When Au2CdSiSeS2Te [Cm] is calculated with TPSS (remark: doubtful: it includes the strain energy of another functional's geometry), the energy of mixing from Au2CdSiS3Te and Au2CdSiSe3Te in the Cm structure is 0.759 meV/atom.